First-principles data

crystal & symmetry & case & method & remark & formation energy [eV per atom] \\
\hline
HfSnSe2Te2 & Pm & sheet, 1 layer & optB88-vdW & doubtful: it includes the strain energy of another functional's geometry & -0.55 \\
Hf$_{2}$N$_{5}$Ta$_{2}$Zr & Imm2 & - & PBE & - & -1.35 \\
Fe$_{2}$HfO$_{4}$ & Fd$\bar{3}$m & - & PBE & - & -1.82 \\
GaInPSb & R3m & - & RPBE & doubtful: it includes the strain energy of another functional's geometry & -0.09 \\